Calculated properties

Task: estimate the binary-encounter-Bethe (BEB) theory on G0W0 levels//ωB97X-D3(BJ) result for gaseous GaMe3(PH3) (name: trimethyl(phosphine)gallium) (remark: not checked against measurements).
Answer: Maxwellian electron-impact ionization rate coefficient at Te = 2 eV 5.6e-16 m³/s, Maxwellian electron-impact ionization rate coefficient at Te = 3 eV 4.3e-15 m³/s, Maxwellian electron-impact ionization rate coefficient at Te = 5 eV 2.7e-14 m³/s and Maxwellian electron-impact ionization rate coefficient at Te = 10 eV 1.4e-13 m³/s

Task: estimate the binary-encounter-Bethe (BEB) theory on G0W0 levels//ωB97X-D3(BJ) result for gaseous TaF5(NMe3) (name: pentafluoro(trimethylamine)tantalum) (remark: not checked against measurements).
Answer: Maxwellian electron-impact ionization rate coefficient at Te = 2 eV 9.8e-17 m³/s, Maxwellian electron-impact ionization rate coefficient at Te = 3 eV 1.4e-15 m³/s, Maxwellian electron-impact ionization rate coefficient at Te = 5 eV 1.4e-14 m³/s and Maxwellian electron-impact ionization rate coefficient at Te = 10 eV 9.8e-14 m³/s

Task: estimate the binary-encounter-Bethe (BEB) theory on G0W0 levels//ωB97X-D3(BJ) result for gaseous ZrCl4(PMe3) (name: tetrachloro(trimethylphosphine)zirconium) (remark: not checked against measurements).
Answer: Maxwellian electron-impact ionization rate coefficient at Te = 2 eV 6.6e-16 m³/s, Maxwellian electron-impact ionization rate coefficient at Te = 3 eV 6.1e-15 m³/s, Maxwellian electron-impact ionization rate coefficient at Te = 5 eV 4.3e-14 m³/s and Maxwellian electron-impact ionization rate coefficient at Te = 10 eV 2.2e-13 m³/s

Q: What does binary-encounter-Bethe (BEB) theory on G0W0 levels//ωB97X-D3(BJ) give for gaseous SnI2 (name: tin diiodide) (remark: not checked against measurements)?
A: The Maxwellian electron-impact ionization rate coefficient at Te = 2 eV is 1.2e-15 m³/s, the Maxwellian electron-impact ionization rate coefficient at Te = 3 eV is 7.7e-15 m³/s, the Maxwellian electron-impact ionization rate coefficient at Te = 5 eV is 4e-14 m³/s and the Maxwellian electron-impact ionization rate coefficient at Te = 10 eV is 1.6e-13 m³/s.

Task: estimate the binary-encounter-Bethe (BEB) theory on G0W0 levels//ωB97X-D3(BJ) result for gaseous C2F5CN (name: pentafluoropropionitrile) (remark: not checked against measurements).
Answer: Maxwellian electron-impact ionization rate coefficient at Te = 2 eV 2.7e-17 m³/s, Maxwellian electron-impact ionization rate coefficient at Te = 3 eV 4.5e-16 m³/s, Maxwellian electron-impact ionization rate coefficient at Te = 5 eV 5.3e-15 m³/s and Maxwellian electron-impact ionization rate coefficient at Te = 10 eV 4.4e-14 m³/s

Task: estimate the binary-encounter-Bethe (BEB) theory on G0W0 levels//ωB97X-D3(BJ) result for gaseous Zn(NiPr2) (name: (diisopropylamido)zinc) (remark: not checked against measurements).
Answer: Maxwellian electron-impact ionization rate coefficient at Te = 2 eV 1.1e-15 m³/s, Maxwellian electron-impact ionization rate coefficient at Te = 3 eV 6.4e-15 m³/s, Maxwellian electron-impact ionization rate coefficient at Te = 5 eV 3.5e-14 m³/s and Maxwellian electron-impact ionization rate coefficient at Te = 10 eV 1.7e-13 m³/s

Task: estimate the binary-encounter-Bethe (BEB) theory on G0W0 levels//ωB97X-D3(BJ) result for gaseous AuCl(NH3) (name: amminechlorogold) (remark: not checked against measurements).
Answer: Maxwellian electron-impact ionization rate coefficient at Te = 2 eV 6.5e-16 m³/s, Maxwellian electron-impact ionization rate coefficient at Te = 3 eV 4.6e-15 m³/s, Maxwellian electron-impact ionization rate coefficient at Te = 5 eV 2.5e-14 m³/s and Maxwellian electron-impact ionization rate coefficient at Te = 10 eV 1.1e-13 m³/s

Q: What does binary-encounter-Bethe (BEB) theory on G0W0 levels//ωB97X-D3(BJ) give for gaseous Ta(NEt2) (name: (diethylamido)tantalum) (remark: not checked against measurements)?
A: The Maxwellian electron-impact ionization rate coefficient at Te = 2 eV is 3.2e-15 m³/s, the Maxwellian electron-impact ionization rate coefficient at Te = 3 eV is 1.4e-14 m³/s, the Maxwellian electron-impact ionization rate coefficient at Te = 5 eV is 5.5e-14 m³/s and the Maxwellian electron-impact ionization rate coefficient at Te = 10 eV is 2e-13 m³/s.

Task: estimate the binary-encounter-Bethe (BEB) theory on G0W0 levels//ωB97X-D3(BJ) result for gaseous V(OiPr)2 (name: diisopropoxovanadium) (remark: not checked against measurements).
Answer: Maxwellian electron-impact ionization rate coefficient at Te = 2 eV 8e-16 m³/s, Maxwellian electron-impact ionization rate coefficient at Te = 3 eV 5.6e-15 m³/s, Maxwellian electron-impact ionization rate coefficient at Te = 5 eV 3.5e-14 m³/s and Maxwellian electron-impact ionization rate coefficient at Te = 10 eV 1.8e-13 m³/s

Q: What does binary-encounter-Bethe (BEB) theory on G0W0 levels//ωB97X-D3(BJ) give for gaseous Zr(GeH3)(NMe2)3 (name: tris(dimethylamido)(germyl)zirconium) (remark: not checked against measurements)?
A: The Maxwellian electron-impact ionization rate coefficient at Te = 2 eV is 1.8e-15 m³/s, the Maxwellian electron-impact ionization rate coefficient at Te = 3 eV is 1.1e-14 m³/s, the Maxwellian electron-impact ionization rate coefficient at Te = 5 eV is 6.2e-14 m³/s and the Maxwellian electron-impact ionization rate coefficient at Te = 10 eV is 2.8e-13 m³/s.

Task: estimate the binary-encounter-Bethe (BEB) theory on G0W0 levels//ωB97X-D3(BJ) result for gaseous Zr(iPr)(OMe)3 (name: isopropyltrimethoxozirconium) (remark: not checked against measurements).
Answer: Maxwellian electron-impact ionization rate coefficient at Te = 2 eV 8.8e-16 m³/s, Maxwellian electron-impact ionization rate coefficient at Te = 3 eV 6.5e-15 m³/s, Maxwellian electron-impact ionization rate coefficient at Te = 5 eV 4e-14 m³/s and Maxwellian electron-impact ionization rate coefficient at Te = 10 eV 2e-13 m³/s

Task: estimate the binary-encounter-Bethe (BEB) theory on G0W0 levels//ωB97X-D3(BJ) result for gaseous SnCl2Br2 (name: dibromodichlorotin) (remark: not checked against measurements).
Answer: Maxwellian electron-impact ionization rate coefficient at Te = 2 eV 3.7e-16 m³/s, Maxwellian electron-impact ionization rate coefficient at Te = 3 eV 3.6e-15 m³/s, Maxwellian electron-impact ionization rate coefficient at Te = 5 eV 2.6e-14 m³/s and Maxwellian electron-impact ionization rate coefficient at Te = 10 eV 1.4e-13 m³/s

Q: What does binary-encounter-Bethe (BEB) theory on G0W0 levels//ωB97X-D3(BJ) give for gaseous IrO2 (name: iridium dioxide) (remark: not checked against measurements)?
A: The Maxwellian electron-impact ionization rate coefficient at Te = 2 eV is 1.3e-16 m³/s, the Maxwellian electron-impact ionization rate coefficient at Te = 3 eV is 1.3e-15 m³/s, the Maxwellian electron-impact ionization rate coefficient at Te = 5 eV is 9.6e-15 m³/s and the Maxwellian electron-impact ionization rate coefficient at Te = 10 eV is 5.4e-14 m³/s.

Q: What does binary-encounter-Bethe (BEB) theory on G0W0 levels//ωB97X-D3(BJ) give for gaseous [GaBr3]2 (name: gallium tribromide dimer) (remark: not checked against measurements)?
A: The Maxwellian electron-impact ionization rate coefficient at Te = 2 eV is 7.9e-16 m³/s, the Maxwellian electron-impact ionization rate coefficient at Te = 3 eV is 7e-15 m³/s, the Maxwellian electron-impact ionization rate coefficient at Te = 5 eV is 4.6e-14 m³/s and the Maxwellian electron-impact ionization rate coefficient at Te = 10 eV is 2.3e-13 m³/s.

Task: estimate the binary-encounter-Bethe (BEB) theory on G0W0 levels//ωB97X-D3(BJ) result for gaseous AlH2(tBu) (name: (tert-butyl)dihydridoaluminium) (remark: not checked against measurements).
Answer: Maxwellian electron-impact ionization rate coefficient at Te = 2 eV 4.1e-16 m³/s, Maxwellian electron-impact ionization rate coefficient at Te = 3 eV 3.4e-15 m³/s, Maxwellian electron-impact ionization rate coefficient at Te = 5 eV 2.3e-14 m³/s and Maxwellian electron-impact ionization rate coefficient at Te = 10 eV 1.2e-13 m³/s

Q: What does binary-encounter-Bethe (BEB) theory on Hartree-Fock orbitals with an ωB97M-V threshold give for gaseous CoCl2(thf) (name: dichloro(tetrahydrofuran)cobalt) (remark: not checked against measurements)?
A: The Maxwellian electron-impact ionization rate coefficient at Te = 2 eV is 3.3e-16 m³/s, the Maxwellian electron-impact ionization rate coefficient at Te = 3 eV is 3.1e-15 m³/s, the Maxwellian electron-impact ionization rate coefficient at Te = 5 eV is 2.2e-14 m³/s and the Maxwellian electron-impact ionization rate coefficient at Te = 10 eV is 1.2e-13 m³/s.

Task: estimate the binary-encounter-Bethe (BEB) theory on Hartree-Fock orbitals with an ωB97M-V threshold result for gaseous ZrCl (name: zirconium monochloride) (remark: not checked against measurements; a ground state's spin is unsure).
Answer: Maxwellian electron-impact ionization rate coefficient at Te = 2 eV 2.1e-15 m³/s, Maxwellian electron-impact ionization rate coefficient at Te = 3 eV 9e-15 m³/s, Maxwellian electron-impact ionization rate coefficient at Te = 5 eV 3.4e-14 m³/s and Maxwellian electron-impact ionization rate coefficient at Te = 10 eV 1.1e-13 m³/s

Task: estimate the binary-encounter-Bethe (BEB) theory on Hartree-Fock orbitals with an ωB97M-V threshold result for gaseous MoO2(NH2)(iPr-amd) (name: amido(N,N'-diisopropylacetamidinato)dioxomolybdenum) (remark: not checked against measurements).
Answer: Maxwellian electron-impact ionization rate coefficient at Te = 2 eV 6.2e-16 m³/s, Maxwellian electron-impact ionization rate coefficient at Te = 3 eV 4.8e-15 m³/s, Maxwellian electron-impact ionization rate coefficient at Te = 5 eV 3.4e-14 m³/s and Maxwellian electron-impact ionization rate coefficient at Te = 10 eV 1.9e-13 m³/s

Task: estimate the binary-encounter-Bethe (BEB) theory on G0W0 levels//ωB97X-D3(BJ) result for gaseous CoH(cod) (name: (1,5-cyclooctadiene)hydridocobalt) (remark: not checked against measurements; a ground state's spin is unsure).
Answer: Maxwellian electron-impact ionization rate coefficient at Te = 2 eV 1.2e-15 m³/s, Maxwellian electron-impact ionization rate coefficient at Te = 3 eV 7e-15 m³/s, Maxwellian electron-impact ionization rate coefficient at Te = 5 eV 3.8e-14 m³/s and Maxwellian electron-impact ionization rate coefficient at Te = 10 eV 1.8e-13 m³/s

Task: estimate the binary-encounter-Bethe (BEB) theory on Hartree-Fock orbitals with an ωB97M-V threshold result for gaseous Ni(vtms)(CO)2 (name: dicarbonyl(vinyltrimethylsilane)nickel) (remark: not checked against measurements; its ionization threshold is unsure).
Answer: Maxwellian electron-impact ionization rate coefficient at Te = 2 eV 5.2e-16 m³/s

Task: estimate the binary-encounter-Bethe (BEB) theory on Hartree-Fock orbitals with an ωB97M-V threshold result for gaseous AlO2 (name: aluminium dioxide) (remark: not checked against measurements).
Answer: Maxwellian electron-impact ionization rate coefficient at Te = 2 eV 1.4e-16 m³/s, Maxwellian electron-impact ionization rate coefficient at Te = 3 eV 1.2e-15 m³/s and Maxwellian electron-impact ionization rate coefficient at Te = 5 eV 7.5e-15 m³/s

Q: What does binary-encounter-Bethe (BEB) theory on G0W0 levels//ωB97X-D3(BJ) give for gaseous CH2NH2 (name: aminomethyl radical) (remark: not checked against measurements)?
A: The Maxwellian electron-impact ionization rate coefficient at Te = 2 eV is 4.1e-16 m³/s, the Maxwellian electron-impact ionization rate coefficient at Te = 3 eV is 2.1e-15 m³/s, the Maxwellian electron-impact ionization rate coefficient at Te = 5 eV is 9.9e-15 m³/s and the Maxwellian electron-impact ionization rate coefficient at Te = 10 eV is 4.4e-14 m³/s.

Q: What does binary-encounter-Bethe (BEB) theory on G0W0 levels//ωB97X-D3(BJ) give for gaseous YCl2(SH) (name: dichloro(sulfanyl)yttrium) (remark: not checked against measurements)?
A: The Maxwellian electron-impact ionization rate coefficient at Te = 2 eV is 4.5e-16 m³/s, the Maxwellian electron-impact ionization rate coefficient at Te = 3 eV is 3.9e-15 m³/s, the Maxwellian electron-impact ionization rate coefficient at Te = 5 eV is 2.5e-14 m³/s and the Maxwellian electron-impact ionization rate coefficient at Te = 10 eV is 1.2e-13 m³/s.

Task: estimate the binary-encounter-Bethe (BEB) theory on G0W0 levels//ωB97X-D3(BJ) result for gaseous MgCl(OiPr) (name: chloro(isopropoxo)magnesium) (remark: not checked against measurements).
Answer: Maxwellian electron-impact ionization rate coefficient at Te = 2 eV 3.6e-16 m³/s, Maxwellian electron-impact ionization rate coefficient at Te = 3 eV 3.2e-15 m³/s, Maxwellian electron-impact ionization rate coefficient at Te = 5 eV 2.2e-14 m³/s and Maxwellian electron-impact ionization rate coefficient at Te = 10 eV 1.2e-13 m³/s

Q: What does binary-encounter-Bethe (BEB) theory on G0W0 levels//ωB97X-D3(BJ) give for gaseous RuF (name: ruthenium monofluoride) (remark: not checked against measurements)?
A: The Maxwellian electron-impact ionization rate coefficient at Te = 2 eV is 5.6e-16 m³/s, the Maxwellian electron-impact ionization rate coefficient at Te = 3 eV is 3.3e-15 m³/s, the Maxwellian electron-impact ionization rate coefficient at Te = 5 eV is 1.7e-14 m³/s and the Maxwellian electron-impact ionization rate coefficient at Te = 10 eV is 6.9e-14 m³/s.